Task: estimate the revPBE result for beta-palladium monohydride.
Answer: E_form 0.01 eV per atom

Task: estimate the r²SCAN+rVV10 result for alpha-Na2B4O7 [P-1].
Answer: atomization energy per atom 6.20 eV per atom